Calculated properties

r2SCAN+rVV10 gives the etch reaction HfF4(s) + 2 H2(g) → HfH2F2(g) + 2 HF(g) of HfF4 (bulk) (space group C2/c) an overall reaction energy per atom removed of 7.23 eV.

rev-vdW-DF2//r2SCAN+rVV10 gives the reaction Hf* + 4 iPrOH(g) → Hf vacancy holding 4 H + Hf(OiPr)4(g) at a top Hf atom (originally bonded to 6 O) on pristine monoclinic HfO2(-111) (simulation cell with a 1.31 nm² cross-section parallel to the surface) (remark: r2SCAN+rVV10 missed its lab check on which materials etch; the last uptake includes an O atom's return to its site) an overall reaction energy per atom removed of -0.77 eV.

HSE06-D3(BJ)//r2SCAN+rVV10 predicts that the etch reaction MgCl2(s) + THF(g) → MgCl2(THF)(g) of bulk MgCl2 (space group R-3m) (remark: only r2SCAN+rVV10 has a lab check's verdict) has an overall reaction energy per atom removed of 1.47 eV.

HSE06-D3(BJ)//r2SCAN+rVV10 predicts that the etch reaction LaF3(s) + C2H6(g) → LaF2(C2H5)(g) + HF(g) of LaF3 (bulk) (space group P-3c1) (remark: only r2SCAN+rVV10 has a lab check's verdict) has an overall reaction energy per atom removed of 7.09 eV.

r2SCAN+rVV10 predicts that the reaction Ga* + 3 F* + CH4(g) → Ga vacancy + GaF2(CH3)(g) + HF(g) at a top Ga atom (originally bonded to 5 F) on GaF3(01-12) slab at its fivefold-coordinated site (simulation cell with a 2.01 nm² cross-section parallel to the surface) (remark: this method missed its lab check on which materials etch) has an overall reaction energy per atom removed of 5.31 eV.

ωB97M-V//r2SCAN+rVV10 gives the reaction Zr* + 4 F* + Hacac(g) → Zr vacancy + ZrF3(acac)(g) + HF(g) at a top Zr atom (originally bonded to 6 F) on β-ZrF4(-111) (1.80 nm² cell) (remark: r2SCAN+rVV10 missed its lab check on which materials etch) an overall reaction energy per atom removed of 2.44 eV.

RPBE//r2SCAN+rVV10 gives the reaction Pb* + 2 F* + Al(CH3)3(g) → Pb vacancy + PbF(CH3)(g) + AlF(CH3)2(g) at a top Pb atom (originally bonded to 7 F) on β-PbF2(111) (1.35 nm² cell) (remark: r2SCAN+rVV10 missed its lab check on which materials etch; the vacancy's form may be peculiar to r2SCAN+rVV10) an overall reaction energy per atom removed of 2.46 eV.

RPBE//r2SCAN+rVV10 gives the reaction Ga* + 3 Hacnac(g) → Ga vacancy holding 3 H + Ga(acnac)3(g) (acnac = 4-iminopent-2-en-2-olate) at a top Ga atom (originally bonded to 3 O) on clean β-Ga2O3(010) surface (simulation cell with a 1.37 nm² cross-section parallel to the surface) (remark: r2SCAN+rVV10 missed its lab check on which materials etch; the surface is metastable, as it has a lower form) an overall reaction energy per atom removed of -2.54 eV.

HSE06-D3(BJ)//r2SCAN+rVV10 predicts that the reaction Al* + 3 F* + TMEDA(g) → Al vacancy + AlF3(TMEDA)(g) (TMEDA = tetramethylethylenediamine) at a top Al atom (originally bonded to 5 F) on α-AlF3(01-12) at its fivefold site (1.92 nm² cell) (remark: not checked against measurements) has an overall reaction energy per atom removed of 3.12 eV.

r2SCAN+rVV10 gives the reaction Al* + 3 F* + Al(CH3)3(g) → Al vacancy + AlF2(CH3)(g) + AlF(CH3)2(g) at a top Al atom (originally bonded to 3 O and 3 F) on fluorinated α-phase Al2O3(0001) with 15.3 F per square nanometre (simulation cell with a 1.37 nm² cross-section parallel to the surface) (remark: this method missed its lab check on which materials etch) an overall reaction energy per atom removed of 4.45 eV.

ωB97M-V//r2SCAN+rVV10 gives the reaction Ni* + 2 Cl* + CH4(g) → NiCl(CH3)(g) + HCl(g) at the added Ni atom (originally bonded to 4 Cl) on NiCl2(10-14) with one added NiCl2 unit (1.44 nm² cell) (remark: r2SCAN+rVV10 missed its lab check on which materials etch) an overall reaction energy per atom removed of 3.26 eV.

r2SCAN+rVV10 gives the reaction Hf* + 4 F* + 2 CH3OH(g) → Hf vacancy + HfF2(OCH3)2(g) + 2 HF(g) at a top Hf atom (originally bonded to already come out onto the surface, 6.3 Å from its site, and has 6 F) on fluorinated monoclinic HfO2(-111), with 18.3 F per nm² (in a rebuilt form of the surface, 1.31 nm² cell) (remark: this method missed its lab check on which materials etch; the surface has many rebuilt forms, and lower ones may exist; the surface is metastable, as it has a lower form) an overall reaction energy per atom removed of 3.66 eV.

rev-vdW-DF2//r2SCAN+rVV10 predicts that the etch reaction ZnF2(s) + 2 CO(g) → ZnF2(CO)2(g) of bulk ZnF2 (space group P42/mnm) (remark: only r2SCAN+rVV10 has a lab check's verdict) has an overall reaction energy per atom removed of 1.79 eV.

rev-vdW-DF2//r2SCAN+rVV10 predicts that the reaction Hf* + 4 F* + 3 HI(g) → Hf vacancy + HfFI3(g) + 3 HF(g) at a top Hf atom (originally bonded to 6 F) on HfF4 in the amorphous phase (simulation cell with a 1.39 nm² cross-section parallel to the surface) (remark: r2SCAN+rVV10 missed its lab check on which materials etch; one site of one small amorphous model) has an overall reaction energy per atom removed of 3.31 eV.

RPBE//r2SCAN+rVV10 gives the etch reaction SnF4(s) + Hacac(g) → SnF3(acac)(g) + HF(g) of SnF4 (bulk) (space group I4/mmm) (remark: only r2SCAN+rVV10 has a lab check's verdict) an overall reaction energy per atom removed of 0.15 eV.

HSE06-D3(BJ)//r2SCAN+rVV10 predicts that the etch reaction ZnO(s) + 2 HCOOH(g) → Zn(HCOO)2(g) + H2O(g) of ZnO (bulk) (space group P63mc) (remark: only r2SCAN+rVV10 has a lab check's verdict) has an overall reaction energy per atom removed of 0.93 eV.

RPBE//r2SCAN+rVV10 gives the etch reaction Co(s) + 2 HCl(g) + CO(g) → CoCl2(CO)(g) + H2(g) of elemental Co in bulk form (space group P63/mmc) (remark: only r2SCAN+rVV10 has a lab check's verdict; another spin state is close in energy) an overall reaction energy per atom removed of 0.09 eV.

r2SCAN+rVV10 predicts that the reaction Y* + 3 F* + 3 CH4(g) → Y vacancy + Y(CH3)3(g) + 3 HF(g) at a top Y atom (originally bonded to 8 F) on YF3(010) (1.66 nm² cell) (remark: this method missed its lab check on which materials etch) has an overall reaction energy per atom removed of 14.86 eV.

RPBE//r2SCAN+rVV10 gives the reaction In* + 3 F* + 2 C2H6(g) → In vacancy + InF(C2H5)2(g) + 2 HF(g) at a top In atom (originally bonded to 3 O and 3 F) on F-terminated bixbyite In2O3(111) (3.4 F nm⁻²) (simulation cell with a 1.78 nm² cross-section parallel to the surface) (remark: r2SCAN+rVV10 missed its lab check on which materials etch) an overall reaction energy per atom removed of 5.36 eV.

HSE06-D3(BJ)//r2SCAN+rVV10 predicts that the etch reaction ZnCl2(s) + 2 HNMe2(g) → Zn(NMe2)2(g) + 2 HCl(g) of ZnCl2 (bulk) (space group Pna21) (remark: only r2SCAN+rVV10 has a lab check's verdict) has an overall reaction energy per atom removed of 4.25 eV.

ωB97M-V//r2SCAN+rVV10 gives the etch reaction NiF2(s) + 2 CH4(g) → Ni(CH3)2(g) + 2 HF(g) of bulk NiF2 (space group P42/mnm) (remark: only r2SCAN+rVV10 has a lab check's verdict; another spin state is close in energy) an overall reaction energy per atom removed of 6.21 eV.

r2SCAN+rVV10 gives the etch reaction CuCl2(s) + 2 CH3OH(g) → Cu(OCH3)2(g) + 2 HCl(g) of CuCl2 (bulk) (space group C2/m) an overall reaction energy per atom removed of 3.37 eV.

RPBE//r2SCAN+rVV10 gives the reaction Sc* + 3 F* + 2 Hacac(g) → Sc vacancy + ScF(acac)2(g) + 2 HF(g) at a top Sc atom (originally bonded to 5 F) on ScF3(100) slab at its fivefold-coordinated site (simulation cell with a 1.62 nm² cross-section parallel to the surface) (remark: r2SCAN+rVV10 missed its lab check on which materials etch; the vacancy's form may be peculiar to r2SCAN+rVV10) an overall reaction energy per atom removed of 3.98 eV.

ωB97M-V//r2SCAN+rVV10 predicts that the reaction Sr* + 2 F* + CH4(g) → Sr vacancy + SrF(CH3)(g) + HF(g) at a top Sr atom (originally bonded to 7 F) on SrF2(111) surface (simulation cell with a 1.29 nm² cross-section parallel to the surface) (remark: r2SCAN+rVV10 missed its lab check on which materials etch) has an overall reaction energy per atom removed of 9.59 eV.